Compound & Symmetry & Case & Method & Remark & Result & lab value \\
\hline
InCl & - & (001) film, about 9 Å thick, with Au for the outermost In & GGA-PBE & - & electron affinity 3.84 eV & - \\
Sn4Pb(100) surface & I-4m2 & 7.0 Å slab & GGA-PBEsol & - & mean nearest-neighbour (NN) spacing 2.948 Å; film thickness (nucleus to nucleus) 6.316 Å; minimum nearest-neighbour distance 2.855 Å & - \\
CoCu & P63/mmc & - & MEAM (force field) & - & compression modulus 197 GPa & - \\
alpha-Hg2MoO4 & C2/c & - & rev-vdW-DF2 & - & calculated bandgap 1.57 eV & - \\
Mo3TeSe5 & - & 2D sheet & GGA-PBEsol & - & mean nearest-neighbour (NN) spacing 2.537 Å; out-of-plane distance between the outermost atoms 3.539 Å; cell parameter a 5.716 Å; mean nearest-neighbour (NN) distance of tellurium for a coordination number of 3 2.692 Å; mean nearest-neighbour (NN) distance of selenium for a coordination number of 3 2.518 Å & - \\
Ga6P5N & Cm & - & r2SCAN+rVV10 & - & calculated maximum gap around the Fermi energy 0.347 eV; calculated electronic gap between occupied and empty levels 0.347 eV & - \\
Sn2PbZn3P6 & P-4m2 & neutral P monovacancy (site 3 of 3), 24 atoms/cell & GGA-PBE & doubtful & total spin magnetic moment of the cell 0.253 μB; highest spin magnetic moment among all atomic sites 0.022 μB & - \\
TiO2 & - & thin film exposing the (100) face, roughly 12 Å in thickness, outermost O sites occupied by S & GGA-PBEsol & - & calculated Eg (direct) 1.770 eV & - \\
In2Si2O7 & C2/m & - & GGA-PBEsol & - & mean nearest-neighbour (NN) distance of indium for a coordination number of 6 2.175 Å & - \\
Au3Na2 & Immm & - & PBE+D3(BJ) & doubtful: it includes the strain energy of another functional's geometry & ΔEf -0.21 eV per atom & - \\
InScYN3 & C2/m & - & GGA-PBEsol & - & elastic Debye temperature θD 587.9 K & - \\
Ga2Li3 & R-3m & neutral Ga monovacancy, 35-atom cell, Ga-rich growth conditions & SCAN & doubtful: it includes the strain energy of another functional's geometry & energy of formation 1.47 eV & - \\
LiSbTe2 & P-3m1 & neutral native Sb interstitial, 36-atom supercell, elemental reference states & SevenNet-l3i5+D3(BJ) (machine-learned potential) & - & energy of formation 1.20 eV & - \\
V5Si3 & P63/mcm & vanadium-site Mo (8-fold site), sublattice concentration 1/20 & r²SCAN & doubtful: it includes the strain energy of another functional's geometry & energy of substitution 0.75 eV & - \\
Sn & - & thin film exposing the (110) face, roughly 10 Å in thickness, outermost Sn sites occupied by Si & GGA-PBE & doubtful & DOS within ~0.2 eV of EF 0.646 states/eV per atom & - \\
cubic pyrochlore Ta2Pb2O7 & - & O-site N (4-fold site), sublattice concentration 1/28 & SevenNet-0 (machine-learned potential) & - & energy of substitution 4.01 eV & - \\
RuWO4(001) surface & P-421m & 11.3 Å slab & GGA-PBEsol & - & electron affinity 5.14 eV & - \\
Nb2TaN3 & - & thin film exposing the (10-10) face, thickness ≈ 7 Å, indexed as {11-20} in the underlying hexagonal cell, As substituted for the outermost N & GGA-PBEsol & - & calculated bandgap 0.00 eV & - \\
HfO2 & Pca21 & - & HSEsol & - & calculated bandgap 5.92 eV & HfO2 (phase not stated): band gap 5.5 eV (bulk) \\
BaCaZrTiO6 & F-43m & - & r²SCAN & - & me* 0.64 m0 & - \\
BN & Fmm2 & 2D sheet, 5-layer slab & HSE06@PBE & - & electron affinity 1.06 eV & BN (cubic, F-43m): electron affinity -0.3 eV \\
Ru2HfSrGe2(100) surface & Pmn21 & 6.6 Å slab & GGA-PBE & - & surface energy γ 1.12 J/m2 & - \\
Al2Th & P6/mmm & - & r²SCAN & - & cell parameter a 4.403 Å; lattice constant c 4.190 Å & a = 4.393, c = 4.164 Å (AlB2 type, X-ray powder diffraction) \\
Ta2MoCo & Fm-3m & (110) surface, 4.4 Å film & PET-OMat-S (machine-learned potential) & - & surface energy γ 2.25 J/m2 & - \\